We ran r2SCAN on HSE06 geometries on a Ta dopant on a Hf site neighboring a Sn dopant on a Hf site in monoclinic hafnium oxide in P2$_1$/c (q = 0, S = 1/2, approximately C1 symmetry) (remark: this charge is never the stable one) and found that its net spin on all the Hf atoms is 0.07 electrons, its net spin on all the O atoms is 0.46 electrons, its net spin on all the Sn atoms is 0.35 electrons and its net spin on all the Ta atoms is 0.11 electrons.